HgIn₄Te₃ [P2/c, monoclinic]
functional: r²SCAN
a-axis length: 7.675 Å
lattice parameter b: 8.800 Å
unit cell dimension c: 7.539 Å

Co₃PtSn₂U₄ [Amm2, orthorhombic]
functional: GGA-PBEsol
remark: doubtful: the cell and its end members may not have kept one structure
excess enthalpy over a mechanical mixture of P4/mbm U₂Co₂Sn and P4/mbm U₂Pt₂Sn: 12.98 meV atom⁻¹

(010)-oriented Ga₂InP₂Sb surface [Cm, monoclinic], 4.1 Å thick layer
functional: sX-LDA
ionization potential (IP): 5.72 eV

NiRhY₃ [P2₁/m, monoclinic]
functional: r²SCAN
a-axis length: 7.392 Å
lattice parameter b: 3.973 Å
unit cell dimension c: 8.289 Å
mass density: 6.180 g/cm^3
average distance from each atom to its closest neighbor: 2.799 Å
angle between the a and c axes of the conventional cell: 109.0 deg